According to r²SCAN ΔSCF on r²SCAN+rVV10 geometries, a C atom (bonded to H, 2 C and Y; one of 12 alike) of intact adsorbed Y(EtCp)3 on hydroxylated α-cristobalite SiO$_2$(101) (single silanols, 4.9 OH/nm²) (coverage 0.61 per nm²) (remark: its lab check passed, but had no case like this) has a core-level C 1s binding energy (from the vacuum level of the adsorbate-free surface, calibrated to one measured line) of 288.90 eV.
At the r²SCAN molecular dynamics level, one impact of a neutral 50 eV Ar atom on fluorinated ($\bar{1}$11) surface of monoclinic HfO$_2$ with 18.3 fluorine atoms per square nanometer (incident at 75° from the normal, on a line that passes 1.62 Å from F 0.6 Å above the top and 1.93 Å from F 1.8 Å above the top, slab at 0 K) (remark: one trajectory, not a mean) shows a kinetic energy of the atoms that stay (at the run's end, after 241 fs) of 4.98 eV, a gain in potential energy (at the run's end, after 241 fs) of 5.90 eV and an energy carried off by the damping that stands for the surrounding solid (at the run's end, after 241 fs) of 2.32 eV.